DFT results

## 1T-hafnium(IV) sulfide (No. 164), hafnium self-interstitial
r²SCAN+rVV10 with HSE06 band edges results
remark: further charges may be stable
unpaired electron count at charge +4: 0.00
unpaired electron count at charge +3: 1
unpaired electron count at charge +2: 0.00

## LiPrO₂ (No. 14), chlorine incorporated on the oxygen sublattice, reduced coordinates (0.07, 0.63, 0.8), position 4e
r²SCAN with HSE06 band edges results
remark: further charges may be stable
unpaired electron count at charge +1: 0.00
unpaired electron count at charge 0: 1

## Sr2CaWO6 (I4/m), O vacancy, site 4e at 0 0 0.27
r²SCAN with HSE06 band edges results
remark: further charges may be stable; The perfect crystal gains by a distortion that a defect or a carrier set off in another calculation, so it is probably unstable at 0 K, and these numbers are for the undistorted form
unpaired electron count at charge +2: 0.00
unpaired electron count at charge +1: 1
unpaired electron count at charge 0: 0.00

## CaAl₂Te₄ (No. 125), aluminum on the tellurium site
r²SCAN+rVV10 with HSE06 band edges results
unpaired electron count at charge +3: 0.00
unpaired electron count at charge +1: 0.00
unpaired electron count at charge 0: 1
unpaired electron count at charge -1: 0.00
unpaired electron count at charge -2: 1

## ZrO2 (P42/nmc), interstitial Ni
r²SCAN with HSE06 band edges results
remark: further charges may be stable
unpaired electron count at charge +2: 2
unpaired electron count at charge +1: 1
unpaired electron count at charge 0: 0.00

## SrLaAgSe2S (Cmcm), Zr on La's site
r²SCAN+rVV10 with HSE06 band edges results
remark: further charges may be stable
unpaired electron count at charge +1: 0.00
unpaired electron count at charge 0: 1

## Bi₂Al₄O₉ (No. 55), aluminum self-interstitial
r²SCAN with HSE06 band edges results
remark: further charges may be stable
unpaired electron count at charge +3: 0.00
unpaired electron count at charge +2: 1
unpaired electron count at charge +1: 0.00

## In₃AlP₄ (No. 215), missing indium atom
r²SCAN with HSE06 band edges results
unpaired electron count at charge +3: 0.00
unpaired electron count at charge +1: 0.00
unpaired electron count at charge -2: 1
unpaired electron count at charge -3: 0.00

## Ba₃Si₂As₄ (No. 15), phosphorus incorporated on the arsenic sublattice, 8f site at (0.25, 0.2, 0.29)
r²SCAN+rVV10 with HSE06 band edges results
unpaired electron count at charge +1: 1
unpaired electron count at charge 0: 0.00

## Zn₅Te₄S (No. 44), europium incorporated on the zinc sublattice, Wyckoff site 2a, x = 0, y = 0, z = 0
r²SCAN+rVV10 with HSE06 band edges results
unpaired electron count at charge 0: 7

## BaCuSeF (No. 129), nickel incorporated on the copper sublattice
r²SCAN with HSE06 band edges results
unpaired electron count at charge +1: 2
unpaired electron count at charge 0: 1
unpaired electron count at charge -1: 0.00

## Sr₃W₂O₉ (No. 15), tungsten on the strontium site, reduced coordinates (0, 0.24, 0.25), position 4e
r²SCAN with HSE06 band edges results
remark: further charges may be stable
unpaired electron count at charge +4: 0.00
unpaired electron count at charge +3: 1

## γ-indium(II) selenide, nitrogen incorporated on the selenium sublattice, Wyckoff site 3a, x = 0, y = 0, z = 0.28
r²SCAN+rVV10 with HSE06 band edges results
unpaired electron count at charge 0: 1
unpaired electron count at charge -1: 0.00

## AgCuAl₂S₄ (No. 121), missing aluminum atom
r²SCAN with HSE06 band edges results
unpaired electron count at charge 0: 3
unpaired electron count at charge -1: 0.00
unpaired electron count at charge -2: 1
unpaired electron count at charge -3: 0.00

## K2LiAlP2 (Ibam), Ba on K's site
r²SCAN with HSE06 band edges results
remark: further charges may be stable
unpaired electron count at charge +1: 0.00
unpaired electron count at charge 0: 1

## SrAs2O6 (P-31m), O vacancy
r²SCAN with HSE06 band edges results
unpaired electron count at charge +2: 0.00
unpaired electron count at charge +1: 1
unpaired electron count at charge 0: 0.00
unpaired electron count at charge -1: 1
unpaired electron count at charge -2: 0.00